DFT results

hydroxylated ($\bar{1}$11) surface of monoclinic ZrO$_2$, with 4.5 bridging OH groups per nm², reaction O-H* + Ru(EtCp)2 → O-Ru(EtCp)* + EtCpH (Ru(EtCp)2 = bis(ethylcyclopentadienyl)ruthenium), 1.33 nm² of surface per supercell | HSE06-D3(BJ)//r2SCAN+rVV10 (remark: not checked against measurements) | reaction energy (from the separated reactants to the adsorbed products): 0.22 eV | reaction energy (from the separated reactants to the separated products): 1.94 eV | reaction energy (from the separated reactants to the separated products, with the surface annealed): 1.20 eV | desorption energy of the gaseous product: 1.72 eV
bromine transfer from adsorbed CH$_3$Br to the N-terminated ε-TaN(10$\bar{1}$1) surface to form adsorbed CH$_3$ | RPBE//rev-vdW-DF2 (remark: not checked against measurements) | reaction energy (each species adsorbed separately): -2.36 eV
CH$_3$CCHC(CH$_2$)O* + O* -> CH$_3$CCHC(CH)O* + OH* on Mo (321) | r2SCAN+rVV10//rev-vdW-DF2 (remark: not checked against measurements) | reaction energy (each species adsorbed separately): 0.41 eV
the reaction H2* → 2 H* on Al-terminated θ-CuAl2(001) precovered with 8.2 CH3 per nm², 1.46 nm² cell | r2SCAN+rVV10//rev-vdW-DF2 (remark: not checked against measurements) | reaction energy (each species adsorbed separately): -0.25 eV
formation of cyclo[C(CH$_2$CH$_3$)CH$_2$CH$_2$CH$_2$CH$_2$]* and H* from cyclo[CH(CH$_2$CH$_3$)CH$_2$CH$_2$CH$_2$CH$_2$]* on the Rh(211) facet | optB88-vdW//rev-vdW-DF2 (remark: not checked against measurements) | reaction energy (each species adsorbed separately): -0.08 eV
bare TiN(100), reaction ethanedithiol → C2H5S2* + H* (by S-H scission, on the surface's metal atoms; ethanedithiol = 1,2-ethanedithiol), 1.16 nm² cell | r2SCAN+rVV10 (remark: not checked against measurements) | reaction energy (from the separated reactants to the adsorbed products): -1.70 eV
reaction Hacac* → acac* + H* on Si-terminated CoSi2(111), Hacac: acetylacetone (enol), acac: acetylacetonate | RPBE//rev-vdW-DF2 (remark: not checked against measurements) | reaction energy (each species adsorbed separately): -0.66 eV
the reaction CH2C(CH2)O* → CH2C(CH)O* + H* on Ru(10-15) | rev-vdW-DF2 (remark: not checked against measurements) | reaction energy (each species adsorbed separately): -0.16 eV
the reaction SiF* → F* + Si* on Si/Ti-terminated C54-TiSi2(131) (axes a < b < c) | RPBE//rev-vdW-DF2 (remark: not checked against measurements) | reaction energy (each species adsorbed separately): -0.87 eV
fragmentation of Ta(CH$_3$C(CH$_2$)CH$_3$)Cl$_4$ into TaCl$_4$ and CH$_3$C(CH$_2$)CH$_3$ (all adsorbed) on the aluminum-terminated (110) facet of Al$_3$Ta | RPBE//rev-vdW-DF2 (remark: this method puts whole depositions too far uphill; the program warned about an electronic state) | reaction energy (each species adsorbed separately): -0.79 eV
SiHN(CH$_3$)$_2$* → N(CH$_3$)$_2$* + SiH* on W(110) | optB88-vdW//rev-vdW-DF2 (remark: not checked against measurements) | reaction energy (each species adsorbed separately): -0.42 eV
elementary step SiCl$_4$* → SiCl$_3$* + Cl* on Si-terminated MoSi$_2$(10$\bar{1}$1) (hexagonal phase) | rev-vdW-DF2 (remark: not checked against measurements) | reaction energy (each species adsorbed separately): -0.81 eV
amorphous SiO$_2$ with a surface Si-CH$_3$ density of 4.1 nm⁻², etch step (*O)3Si(CH3) + HCl(g) → (*O)3SiCl + CH4(g) (HCl replacing CH3), initial d(Si-O) = 1.62, 1.64, 1.67 Å and d(Si-C) = 1.85 Å at the reacting Si, 1.85 Å bond broken, cell area 1.45 nm² | HSE06-D3(BJ)//r2SCAN+rVV10 (remark: not checked against measurements; may include the release of crowding strain; one patch of a glass that a learned potential made; one site of one small amorphous model) | reaction energy (from the separated reactants to the separated products): -1.02 eV | reaction energy (from the separated reactants to the adsorbed products, before desorption): -1.26 eV | desorption energy of the gaseous product: 0.25 eV
hydrogenated amorphous silicon nitride (SiN:H) with 20% H (modelled as Si44N62H26), reaction Si-N + NH3 → Si-NH2 + H-N of one molecule with one Si-N bond, at one 1.75 Å bond picked as typical, with the attacked Si bonded to 4 N, and the leaving N to 3 Si at angles of 116° and 125° to the bond | r2SCAN+rVV10 (remark: this method missed its lab check on reaction energies; the glass is a bond-switching model; the attacked bond doesn't fully break) | reaction energy (from the free gas and the empty glass, negative if favourable): 1.93 eV
non-crystalline TiO$_2$ with 4.1 surface OH groups per square nanometer, reaction Hf(OtBu)4 → Hf(OtBu)3* + OtBu* (Hf(OtBu)4 = tetrakis(tert-butoxo)hafnium), 1.46 nm² of surface per supercell | optB88-vdW//r2SCAN+rVV10 (remark: not checked against measurements; one patch of a glass that a learned potential made; the product is barely a minimum) | reaction energy (from the separated reactants to the adsorbed products): -2.36 eV
non-crystalline Ta$_2$O$_5$ with 4.7 surface OH groups per square nanometer, reaction HfCp2Cl2 → HfC10H10Cl* + Cl* (HfCp2Cl2 = dichlorobis(cyclopentadienyl)hafnium), 1.27 nm² of surface per supercell | HSE06-D3(BJ)//r2SCAN+rVV10 (remark: not checked against measurements; one patch of a glass that a learned potential made; other bonds change too; the slab has a lower form) | reaction energy (from the separated reactants to the adsorbed products): -1.94 eV